A neutral Cs vacancy in vacancy-ordered double perovskite Cs₂HfI₆ (36-atom host supercell) was studied in B3LYP (remark: doubtful), where its total spin magnetic moment of the cell equals 1 Bohr magnetons.
A neutral Zn vacancy (site 2 of 2) in 4H-ZnS (space group P63mc) (under +1.6% of biaxial strain in the (0001) plane, 32-atom cell) was studied in PBE+D2 (remark: doubtful: the moment doesn't fit the electron count, so bands are partly filled on this k-mesh), where its total spin magnetic moment of the cell equals 0.590 Bohr magnetons and its largest local magnetic moment (spin contribution) equals 0.093 Bohr magnetons.